We ran PBEsol on HSE06 geometries on the B–P complex (B_Si–P_Si) in zircon-type hafnium(IV) silicate (charge +1, spin 1/2, about Cs symmetry, nucleus: Hf with 8 O at 2.06 to 2.32 Å, 2.32 Å from the atom with the most spin) and found that its Voronoi spin population of the atom is -0.006 electrons.
When the C–O complex (C_Si–O_C) in beta-carborundum (3C polytype, charge +1, spin 1/2, about C3v symmetry, nucleus: Si with 4 C at 1.87 to 1.94 Å, 3.05 Å from the atom with the most spin, mean of 6 alike) is calculated with DFT-HSE06, the Voronoi spin population of the atom is 0.019 electrons, the integrated s spin density inside the atomic PAW sphere is 0.002 electrons, the atomic p spin population ρp (PAW sphere) is 0.006 electrons and the d-orbital spin population in the atom's PAW sphere is 0.002 electrons.
When Mn in an interstitial position (Mn_i) in zinc-blende SiGe (#216) (an ordered alloy, charge +2, spin 5/2, about Td symmetry, nucleus: Ge with 4 Si at 2.40 to 2.47 Å and 1 Mn at 2.83 Å, 2.83 Å from the atom with the most spin, mean of 6 alike) is calculated with PBEsol on HSE06 geometries, the Voronoi spin population of the atom is 0.043 electrons.
When the P–P complex (P_Si–P_Si) in zirconium(IV) silicate (#141) (charge +1, spin 1/2, about Cs symmetry, nucleus: P with 4 O at 1.52 to 1.55 Å, part of the defect, 3.7 Å from the atom with the most spin) is calculated with DD-PBE0 on HSE06 geometries (remark: this charge is never the stable one), the Voronoi spin population of the atom is 0.008 electrons.
When the S–Si complex (S_O–Si_Hf) in monoclinic hafnium dioxide (charge -1, spin 1/2, on the O site with 4 Hf at a mean 2.20 Å, about C1 symmetry, nucleus: Si with 3 O at 1.66 to 1.70 Å and 1 S at 2.26 Å, part of the defect and with the most spin) is calculated with DFT-HSE06 (remark: this charge is never the stable one), the Voronoi spin population of the atom is 0.398 electrons, the integrated s spin density inside the atomic PAW sphere is 0.135 electrons, the atomic p spin population ρp (PAW sphere) is 0.111 electrons and the d-orbital spin population in the atom's PAW sphere is 0.007 electrons.
When the Sc–Ta complex (Sc_Zr–Ta_Zr) in monoclinic zirconium oxide (charge -1, spin 1/2, about C1 symmetry, nucleus: Ta with 7 O at 2.02 to 2.24 Å, part of the defect and with the most spin) is calculated with PBEsol on HSE06 geometries, the Voronoi spin population of the atom is 0.468 electrons.
We ran PBEsol on HSE06 geometries on the Te–vacancy complex (Te_P–V_Ga) in gallium monophosphide (charge -1, spin 1/2, about Cs symmetry, nucleus: Ga with 4 P at 2.33 to 2.39 Å, 5.88 Å from the atom with the most spin, mean of 2 alike) and found that its Voronoi spin population of the atom is 0.011 electrons.
When Zn replacing Sn (Zn_Sn) in rutile tin(IV) oxide (#136) (charge 0, spin 1, about C2v symmetry, nucleus: Sn with 6 O at 2.01 to 2.14 Å, 2.14 Å from the atom with the most spin, mean of 2 alike) is calculated with DFT-HSE06 (remark: a lower, rearranged state exists), the Voronoi spin population of the atom is -0.006 electrons, the integrated s spin density inside the atomic PAW sphere is -0.004 electrons, the atomic p spin population ρp (PAW sphere) is -0.007 electrons, the d-orbital spin population in the atom's PAW sphere is -0.002 electrons and the f-orbital spin population in the atom's PAW sphere is 0.001 electrons.
We ran PBEsol on HSE06 geometries on Al on Zr's site next to W on Hf's site in HfZrO4 (Pc) (polar orthorhombic phase, Hf and Zr in alternate (001) planes, charge 0, spin 1/2, about C1 symmetry, nucleus: Hf with 7 O at 2.06 to 2.30 Å, 3.44 Å from the atom with the most spin) and found that its Voronoi spin population of the atom is 0.006 electrons.
We ran DD-PBE0 on HSE06 geometries on Pt on Si's site next to Se on Si's site in diamond cubic Si (Fd-3m) (charge 0, spin 1, about C3v symmetry, nucleus: Si with 4 Si at 2.36 Å, 3.81 Å from the atom with the most spin, mean of 6 alike) (remark: the ground state is unsure; sensitive to the k-mesh) and found that its Voronoi spin population of the atom is 0.048 electrons.
When the N–H complex (N_O–H_i) in A-lanthanum(III) oxide (charge -1, spin 1/2, on the O site with 6 La at a mean 2.73 Å, about C3v symmetry, nucleus: La with 7 O at 2.33 to 2.75 Å, 5.87 Å from the atom with the most spin, mean of 3 alike) is calculated with PBEsol on HSE06 geometries (remark: this charge is never the stable one), the Voronoi spin population of the atom is 0.005 electrons.
When a vacancy of Y next to interstitial H in cubic Y2O3 (Ia-3) (charge -1, spin 1/2, on the Y site with 6 O at a mean 2.28 Å, about C1 symmetry, nucleus: Y with 6 O at 2.12 to 2.39 Å, 2.39 Å from the atom with the most spin) is calculated with DFT-HSE06 (remark: this charge is never the stable one), the Voronoi spin population of the atom is -0.006 electrons, the integrated s spin density inside the atomic PAW sphere is -0.001 electrons, the atomic p spin population ρp (PAW sphere) is -0.004 electrons and the d-orbital spin population in the atom's PAW sphere is -0.007 electrons.
We ran PBEsol on HSE06 geometries on the Al–B complex (Al_Si–B_Si) in disilicon dinitride oxide (#36) (charge -1, spin 1/2, about C1 symmetry, nucleus: Si with 1 O at 1.62 Å and 3 N at 1.70 to 1.77 Å, 1.77 Å from the atom with the most spin) and found that its Voronoi spin population of the atom is 0.005 electrons.
We ran r2SCAN on HSE06 geometries on the Si–vacancy complex (Si_B–V_N) in boron nitride (#216) (charge +1, spin 1/2, about Cs symmetry, nucleus: Si with 3 N at 1.76 to 1.81 Å, part of the defect, 2.27 Å from the atom with the most spin) and found that its Voronoi spin population of the atom is 0.158 electrons.
We ran r2SCAN on HSE06 geometries on the In–Li complex (In_Ga–Li_Ga) in β-gallia (charge -1, spin 1/2, on the Ga site with 4 O at a mean 1.84 Å and the Ga site with 6 O at a mean 2.00 Å, about C1 symmetry, nucleus: Ga with 6 O at 1.92 to 2.07 Å, 1.98 Å from the atom with the most spin) and found that its Voronoi spin population of the atom is -0.007 electrons.
When vanadium replacing Ti in anatase (titanium(IV) oxide) (charge 0, spin 1/2, about Cs symmetry, nucleus: Ti with 6 O at 1.90 to 1.99 Å, 3.01 Å from the atom with the most spin, mean of 2 alike) is calculated with PBEsol on HSE06 geometries, the Voronoi spin population of the atom is 0.008 electrons.
We ran r2SCAN on HSE06 geometries on Hf replacing Ga (Hf_Ga) in gallium monoarsenide (charge 0, spin 1/2, about D2 symmetry, nucleus: Ga with 4 As at 2.44 to 2.46 Å, 4.06 Å from the atom with the most spin, mean of 4 alike) (remark: another electronic state than HSE06's) and found that its Voronoi spin population of the atom is 0.010 electrons.